Calculated properties

Calculations on CrMn4Co10Si5 (R-3m) with PBE yield an atomic volume of 11.1 Å³ per atom.
Calculations on TiSO5 (Pnma, No. 62) (+1.6% biaxial strain in the (001) plane) with PBE (remark: doubtful) yield a direction-averaged hole mass mh (harmonic mean) of 1.740 m0.
With LDA, we obtain for In6PAs5 (P3m1, No. 156) a calculated band-gap energy of 0.00 eV.
Calculations on Si3C2 (Cm, No. 8) (-0.8% uniaxial strain along [010]) with PBEsol yield an electronic density of states near the Fermi level (within about 0.2 eV) of 0.152 states/eV per atom.
With r2SCAN, we obtain for Si2N2O (Imm2) a calculated Eg^dir of 5.378 eV.
Calculations on rock-salt GaAs (Fm-3m) with LDA yield an electronic density of states near the Fermi level (within about 0.2 eV) of 0.582 states/eV per atom and a Fermi-surface average of vF of 9.329 10⁵ m/s.
Calculations on CoPdNi2Ge4 (Pm) (-2.4% biaxial strain in the (001) plane) with PBE yield an electronic density of states near the Fermi level (within about 0.2 eV) of 0.336 states/eV per atom.
With PBEsol, we obtain for MnRu2Si (Fm-3m) (on the lattice of MnCo2Si) a lowest q = 0 optical phonon frequency ν_opt (minus sign if imaginary) of 288.7 cm^-1.
With r2SCAN, we obtain for YTaBr7Cl (P1) (-2.4% biaxial strain in the (100) plane) a calculated Eg^dir of 1.827 eV.
Calculations on Li3MnB3O7 (P-1, No. 2) with PBE+U yield a maximum local spin moment of 4.630 μ_B.
With PET-OMat-S (machine-learned potential), we obtain for NaBiTe2 (P4/mmm, No. 123) a lowest q = 0 optical phonon frequency ν_opt (minus sign if imaginary) of -112.0 cm^-1.
With PBE, we obtain for In3AsSb2 (I-4m2, No. 119) an E_f of -0.15 eV atom⁻¹.
With PET-OMat-S (machine-learned potential), we obtain for InGaAl2Sb4 (P-4m2) a lowest q = 0 optical phonon frequency ν_opt (minus sign if imaginary) of 41.34 cm^-1.
With PET-OMat-S (machine-learned potential), we obtain for ordered Ba0.5Sr0.5ZrS3 (P-6m2, No. 187) (at 1 GPa) an atomic volume of 24.7 Å³ per atom.
Calculations on LuBiTi2O6 (P4/mmm, No. 123) with PBE yield an electronic density of states near the Fermi level (within about 0.2 eV) of 0.596 states/eV per atom.
With r2SCAN+SOC, we obtain for LaHg2 (P6/mmm) (-3% biaxial strain in the (0001) plane, other dimensions held) an electronic density of states near the Fermi level (within about 0.2 eV) of 0.713 states/eV per atom and a Fermi-surface average of vF of 4.815 10⁵ m/s.
With PBE, we obtain for wurtzite InN (P6_3mc, No. 186) (+2.25% shear strain between [11-20] and [0001]) an E_strained − E_unstrained of 1.164 meV atom⁻¹ and a stress in shear of 1.041 GPa.
Calculations on KTaO2S (P4/mmm, No. 123) (at 15 GPa) with SevenNet-l3i5 (machine-learned potential) yield an atomic volume of 14.7 Å³ per atom.
With PET-OMat-S (machine-learned potential), we obtain for ordered Hf0.5Zr0.5NbO4 (P2/m, No. 10) (+0.8% uniaxial strain along [001]) an atomic volume of 10.9 Å³ per atom.
Calculations on SnSbF (P-6m2) with LDA yield an electronic density of states near the Fermi level (within about 0.2 eV) of 0.474 states/eV per atom and a Fermi-surface average of vF of 7.016 10⁵ m/s.
With SCAN, we obtain for CrFe2Al (Fm-3m, No. 225) an electronic density of states near the Fermi level (within about 0.2 eV) of 0.617 states/eV per atom, a Fermi-surface average of vF of 1.647 10⁵ m/s, a spin polarization ratio near the Fermi energy of 99.94 % and a maximum local spin moment of 1.344 μ_B.
Calculations on BiSbSe3 (Cm) with HSE06 (remark: doubtful: the step to a band edge, which was taken from another method's bands, may not hold here) yield a calculated band-gap energy of 0.55 eV.
Calculations on Mg4SnN4 (P-43m, No. 215) with HSEsol yield a calculated Eg^dir of 1.957 eV.
With PBEsol, we obtain for hexagonal close-packed Zn (+2.25% biaxial strain in the (11-20) plane, other dimensions held) an average nearest-neighbour interatomic distance of 2.609 Å, a minimum first-shell distance around Zn of 2.609 Å and a maximum first-shell Zn–neighbour separation r_max of 2.895 Å.